DFT-r2SCAN predicts that CaY2Pt2 [P4/mbm] has an average Bader volume of Ca of 16.6 Å3, an average Bader volume of Y of 16.8 Å3 and an average Bader volume of Pt of 34.5 Å3.
r2SCAN+rVV10 predicts that rhombohedral La2MgN [R3m] has an average Bader volume of La of 26.5 Å3, an average Bader volume of Mg of 36.4 Å3 and an average Bader volume of N of 14.8 Å3.
r2SCAN+rVV10 predicts that monoclinic HfS3 [P21/m] has an average Bader volume of Hf of 11.8 Å3 and an average Bader volume of S of 23.3 Å3.
r2SCAN+rVV10 predicts that tetragonal Cs2ZrI2Br4 [I4/mmm] has an average Bader volume of Cs of 38.7 Å3, an average Bader volume of Zr of 13.1 Å3, an average Bader volume of I of 47.6 Å3 and an average Bader volume of Br of 39.0 Å3.
r2SCAN+rVV10 predicts that tetragonal SrTe3 [P4/mmm] has an average Bader volume of Sr of 19.9 Å3 and an average Bader volume of Te of 39.6 Å3.
DFT-r2SCAN gives monoclinic Cs2S2O3 [P21/c] an average Bader volume of Cs of 37.3 Å3, an average Bader volume of S of 19.3 Å3 and an average Bader volume of O of 18.4 Å3.
DFT-r2SCAN predicts that orthorhombic TbReB4 [Pbam] has an average Bader volume of Tb of 13.8 Å3, an average Bader volume of Re of 14.5 Å3 and an average Bader volume of B of 8.5 Å3.
r2SCAN+U predicts that orthorhombic Ba2CrO4 [Pnma] has an average Bader volume of Ba of 23.8 Å3, an average Bader volume of Cr of 8.2 Å3 and an average Bader volume of O of 15.7 Å3.
r2SCAN+rVV10 predicts that Au3Bi4 [C2/m] has an average Bader volume of Au of 23.6 Å3 and an average Bader volume of Bi of 28.7 Å3.
r2SCAN+rVV10 gives tetragonal La4BiTe7 [P-4m2] an average Bader volume of La of 22.8 Å3, an average Bader volume of Bi of 32.6 Å3 and an average Bader volume of Te of 37.2 Å3.
DFT-r2SCAN predicts that tetragonal AgAu7Zn2 [I4/mmm] has an average Bader volume of Ag of 15.2 Å3, an average Bader volume of Au of 20.3 Å3 and an average Bader volume of Zn of 11.7 Å3.
DFT-r2SCAN predicts that tetragonal FeNi2Pt [I-4m2] has an average Bader volume of Fe of 9.9 Å3, an average Bader volume of Ni of 10.8 Å3 and an average Bader volume of Pt of 17.5 Å3.
DFT-r2SCAN gives Ni15Zn4Ge [P4/mmm] an average Bader volume of Ni of 11.1 Å3, an average Bader volume of Zn of 10.4 Å3 and an average Bader volume of Ge of 12.2 Å3.
r2SCAN+rVV10 gives orthorhombic BiSbSe3 [Pnma] an average Bader volume of Bi of 24.8 Å3, an average Bader volume of Sb of 24.0 Å3 and an average Bader volume of Se of 30.4 Å3.
DFT-r2SCAN gives orthorhombic Ca2Au4Al5 [Fmmm] an average Bader volume of Ca of 14.3 Å3, an average Bader volume of Au of 32.2 Å3 and an average Bader volume of Al of 12.3 Å3.
DFT-r2SCAN gives monoclinic CdGa2TeO6 [C2/c] an average Bader volume of Cd of 14.2 Å3, an average Bader volume of Ga of 8.9 Å3, an average Bader volume of Te of 15.5 Å3 and an average Bader volume of O of 14.0 Å3.
r2SCAN+rVV10 gives orthorhombic Ba2MnInTe5 [Cmc21] an average Bader volume of Ba of 28.7 Å3, an average Bader volume of Mn of 15.4 Å3, an average Bader volume of In of 23.1 Å3 and an average Bader volume of Te of 43.9 Å3.
DFT-r2SCAN predicts that ScMgZrAg [P4mm] has an average Bader volume of Sc of 13.4 Å3, an average Bader volume of Mg of 10.1 Å3, an average Bader volume of Zr of 31.9 Å3 and an average Bader volume of Ag of 29.4 Å3.
DFT-r2SCAN predicts that orthorhombic La5Ag2C2 [Pbam] has an average Bader volume of La of 27.9 Å3, an average Bader volume of Ag of 37.2 Å3 and an average Bader volume of C of 15.9 Å3.
DFT-r2SCAN predicts that Zr10Ga3Bi3 [P-62m] has an average Bader volume of Zr of 18.6 Å3, an average Bader volume of Ga of 25.1 Å3 and an average Bader volume of Bi of 30.4 Å3.
DFT-r2SCAN gives tetragonal Zr2VNi9 [P4/mmm] an average Bader volume of Zr of 11.9 Å3, an average Bader volume of V of 9.6 Å3 and an average Bader volume of Ni of 12.6 Å3.
r2SCAN+rVV10 predicts that monoclinic N2S3O2 [C2/c] has an average Bader volume of N of 15.4 Å3, an average Bader volume of S of 16.9 Å3 and an average Bader volume of O of 17.2 Å3.
r2SCAN+rVV10 predicts that tetragonal RbCdIn2Cl5 [I4/mcm] has an average Bader volume of Rb of 26.4 Å3, an average Bader volume of Cd of 18.7 Å3, an average Bader volume of In of 27.4 Å3 and an average Bader volume of Cl of 30.4 Å3.
r2SCAN+rVV10 predicts that trigonal Y3SeBr4Cl3 [P3m1] has an average Bader volume of Y of 14.6 Å3, an average Bader volume of Se of 38.8 Å3, an average Bader volume of Br of 39.5 Å3 and an average Bader volume of Cl of 34.6 Å3.